Computed values

When gaseous BCl(NMe2) (name: chloro(dimethylamido)boron) is calculated with ωB97M-V without VV10//ωB97X-D3(BJ), the μ_tot is 2.90 D.
We ran rev-vdW-DF2 on gaseous W(C12H18)(CO)3 (C12H18 has SMILES Cc1c(C)c(C)c(C)c(C)c1C) (from the crystal with space group Pbca, 8 formula units per primitive cell, hypothetical packing copied from the Cr analogue) and found that its total dipole moment μ_tot is 8.07 D and its mean bond length ⟨d(W–C)⟩ is 2.235 angstrom.
When gaseous Rh(SiHCl2)(PF3)2 is calculated with ωB97X-D3(BJ), the μ_tot is 2.56 D.
We ran ωB97M-V without VV10//ωB97X-D3(BJ) on gaseous AlBr2I (name: dibromoiodoaluminium) and found that its μ_tot is 0.37 D.
When a free pair of neutral technetium and ruthenium atoms (lowest state identified, negative values mean the ruthenium end is negative) is calculated with scalar-relativistic r2SCAN, the μ at 0.3 Å separation is 0.20 D, the μ at 0.35 Å separation is -3.40 D, the μ at 0.4 Å separation is -0.11 D, the μ at 0.45 Å separation is -0.51 D, the μ at 0.5 Å separation is -0.59 D and the μ at 0.6 Å separation is 0.19 D.
We ran ωB97X-D3(BJ) on gaseous Sn(HCOO)Cl3 and found that its μ_tot is 2.78 D.
We ran ωB97X-D3(BJ) on gaseous BBr3 and found that its μ_tot is 0.00 D.
We ran ωB97M-V without VV10//ωB97X-D3(BJ) on gaseous SnMe3(OiPr) (name: isopropoxotrimethyltin) and found that its μ_tot is 1.81 D.